Simulation summary

Formula	Space group	Method	Remark	Result	measured
InB4Sb5	Imm2	vdW-DF-cx	-	density of states within about 0.2 eV of the Fermi level 0.094 states/eV per atom	-
L12 Pt3Pb	Pm-3m	WC	without LO-TO splitting	highest zone-center phonon 155 cm⁻¹	-
Na2ZrCl6 (sodium hexachlorozirconate)	R-3	rVV10	-	formation energy -2.0 eV per atom	Na2ZrCl6 (P-3m1): formation enthalpy -1835 kJ/mol, or -2.113 eV/atom (298 K)
BaSrPdAg intermetallic	Amm2	PET-OMat-S (machine-learned potential)	-	shear modulus (Hill average) 13.80 GPa; Young's modulus (Hill average) 35.35 GPa; Poisson's ratio (Hill average) 0.281; longitudinal speed of sound in a polycrystal 2.825 km/s; transverse speed of sound in a polycrystal 1.559 km/s; elastic Debye temperature 162.7 K	-